Simulation summary

HSE06 run on 4H-SiC [P63mc], Cl on C's site next to Ti on Si's site, 4H polytype, charge +1, spin 1, on the quasi-cubic site of C and the quasi-cubic site of Si, about Cs symmetry, nucleus: Cl with 3 Si at 2.24 to 2.57 Å and 1 Ti at 2.41 Å, part of the defect, 2.41 Å from the atom with the most spin (remark: the ground state is unsure; the isotropic part lacks core polarization; in a test radical the isotropic part was over 25% off the all-electron value) finished: chlorine-35 hyperfine interaction principal value closest to zero = 36.5 MHz, chlorine-35 hyperfine interaction principal value of second-largest magnitude = 36.9 MHz, ³⁵Cl principal hyperfine coupling constant of largest magnitude = 38.5 MHz